- Sn4NbS6Se4 (P3m1, no. 156), +3.6% shear strain between [11-20] and [1-100]: r2SCAN electronic density of states near the Fermi level (within about 0.4 eV) 0.173 states/eV per atom
- AlZr6Mg (Cmmm, no. 65), P4/mmm order: r2SCAN electronic density of states near the Fermi level (within about 0.4 eV) 0.878 states/eV per atom
- C14 Cr2Ti (P63/mmc, no. 194), at 9 GPa: r2SCAN electronic density of states near the Fermi level (within about 0.4 eV) 0.645 states/eV per atom
- SnSi6CGe6 (Cm, no. 8): SCAN electronic density of states near the Fermi level (within about 0.4 eV) 0.067 states/eV per atom
- Al2Cr5CN2 (R-3m, no. 166), spins ferromagnetic: GAM electronic density of states near the Fermi level (within about 0.4 eV) 0.708 states/eV per atom, spin polarization ratio near the Fermi energy 31.59 %, highest spin magnetic moment among all atomic sites 2.525 μB
- InNb15 (Pm-3m, no. 221): r2SCAN electronic density of states near the Fermi level (within about 0.4 eV) 1.065 states/eV per atom
- Ba6Re2N6O (R-3), -1.6% biaxial strain in the (0001) plane: HSE06 electronic density of states near the Fermi level (within about 0.4 eV) 0.356 states/eV per atom, highest spin magnetic moment among all atomic sites 0.096 μB
- Cu2LaAsP (Cmcm, no. 63): r2SCAN electronic density of states near the Fermi level (within about 0.4 eV) 0.355 states/eV per atom
- MoW2NbS8 (P3m1, no. 156), +2.4% uniaxial strain along [1-100]: r2SCAN+rVV10 electronic density of states near the Fermi level (within about 0.4 eV) 0.195 states/eV per atom, strain-induced change in total energy 6.600 meV/atom, stress along the uniaxial loading direction (positive for tension) 4.796 GPa
- C20H12N4NiS8 (P-1), at 4 GPa: LDA electronic density of states near the Fermi level (within about 0.4 eV) 0.103 states/eV per atom, highest spin magnetic moment among all atomic sites 0.000 μB
- SnIn4Se8 (R3m, no. 160), -1.5% uniaxial strain along [1-100]: LDA electronic density of states near the Fermi level (within about 0.4 eV) 0.395 states/eV per atom
- Sn3TaS8 (P-3m1, no. 164): MS2 electronic density of states near the Fermi level (within about 0.4 eV) 0.166 states/eV per atom